Simulation summary

* tetragonal HgZnSn2P4 (I-4, No. 82): HSE06 computed band gap Eg 1.03 eV